Computed values

Al2Mg2S3Te2 (P-3m1), atomically thin sheet, 2-layer-thick film / r²SCAN+D3(BJ) / CBM depth below vacuum: 2.82 eV
(100) Hg5S3Se2 surface (C2), 18.9 Å thick film / TM / CBM depth below vacuum: 5.23 eV
(010) Ge2Sb2SeTe4 surface (Cm), 11.8 Å thick film / HSEsol / CBM depth below vacuum: 3.89 eV
Hf2Pt2S3Se5, atomically thin sheet / LDA (remark: doubtful) / CBM depth below vacuum: 5.19 eV
(100) BiLa2N surface (P4/nmm), 9.5 Å thick film / GGA-PBEsol / CBM depth below vacuum: 2.49 eV
(010) strontium iron niobate surface (P2_1/c), 11.1 Å thick film / GAM (remark: not the ground state) / CBM depth below vacuum: 4.28 eV
(100) potassium aurate surface (Cmcm), 10.8 Å thick film / r²SCAN / CBM depth below vacuum: 2.77 eV
MgCd3Zn2S6, (10-10) film, about 12 Å thick ({11-20} on the underlying hexagonal axes), with Te for the outermost S / TM / CBM depth below vacuum: 3.67 eV
(101) Bi2CoTi4 surface (I4/mcm), 4.4 Å thick film / HSEsol (remark: doubtful) / CBM depth below vacuum: 4.10 eV
Pt3Se4Te2 (Cm), atomically thin sheet, 1-layer / vdW-DF3-opt2 (remark: doubtful) / CBM depth below vacuum: 4.21 eV
(110) CuSScSe surface (C2/m), 10.7 Å thick film / LDA / CBM depth below vacuum: 4.34 eV
(11-20) As2Ga2In3Sb3 surface (R3m), 6.6 Å thick film / LDA / CBM depth below vacuum: 4.63 eV
(100) K2NiF4-type C2S surface (I4/mmm), 8.9 Å thick film / PBEsol+D3(BJ) / CBM depth below vacuum: 1.57 eV
AsBaCaF, slab model of the (101) surface, approximately 8 Å thick, indexed in the ordered unit cell, with Cd on the outermost Ca sites / HSE / CBM depth below vacuum: 2.50 eV
Al2CaSe4, slab model of the (100) surface, ~7 Å thick, indexed on the ordered crystal's axes / PBEsol+D3(BJ) / CBM depth below vacuum: 3.26 eV
(101) La2MgP2 surface (P4/mbm), 10.6 Å thick film / GGA-PBEsol / CBM depth below vacuum: 2.66 eV
(100) Br3INa surface (P-1), 11.1 Å thick film / WC / CBM depth below vacuum: 4.81 eV
(10-10) Pb2SrTe3 surface (P-3m1), 11.9 Å thick film / HSE / CBM depth below vacuum: 3.89 eV
Sr2Zn3O5, (010) film, about 8 Å thick (on the ordered crystal's own axes), with Cd for the outermost Zn / vdW-DF3-opt1 / CBM depth below vacuum: 3.41 eV
HgSe, sheet / GGA-PBEsol / CBM depth below vacuum: 4.04 eV
(100) Cd5Se4Te surface (I-4), 9.7 Å thick film / r²SCAN / CBM depth below vacuum: 4.37 eV
(100) Al3In2Sb5 surface (I-4m2), 6.7 Å thick film / MGGAC / CBM depth below vacuum: 4.80 eV
AuCuGa2O4 (P-6m2), (11-20) surface, 6.0 Å film / GGA-PBEsol / CBM depth below vacuum: 4.48 eV
(10-10) silver aluminum diselenide surface (R-3m), 6.4 Å thick film / LDA / CBM depth below vacuum: 4.84 eV
AgInHfS3 (Cmcm), (010) surface, 7.5 Å film / r²SCAN / CBM depth below vacuum: 4.01 eV
Pb3Se5Sn2, slab model of the (010) surface, approx. thickness: 9 Å, orientation: {100} (parent cubic basis), substitution: Ge for outermost Sn / r²SCAN / CBM depth below vacuum: 3.85 eV
Cr2HfVN4 (R3m), (11-20) surface, 6.0 Å film / r²SCAN (remark: doubtful) / CBM depth below vacuum: 3.75 eV
BaBiS2F (P4/nmm), (100) surface, 4.2 Å film / LDA / CBM depth below vacuum: 4.58 eV
GdPdBi (F-43m), (110) surface, 4.7 Å film / GGA-PBEsol / CBM depth below vacuum: 3.42 eV
I2Se2Zr (C2/m), atomically thin sheet, 2-layer-thick film / HSE03+SOC / CBM depth below vacuum: 4.29 eV
(100) AgAlCd2S4 surface (I-42m), 11.5 Å thick film / GGA-PBEsol / CBM depth below vacuum: 5.01 eV
(001) indium dibromide surface (Pnna), 10.3 Å thick film / r²SCAN+SOC / CBM depth below vacuum: 3.67 eV